GeMoO4 in P21 by r2SCAN meta-GGA -> V/N 10.2 A^3/atom
Co<sub>2</sub>Cu<sub>5</sub>Ni in R-3m, No. 166 by r2SCAN meta-GGA -> V/N 11.2 A^3/atom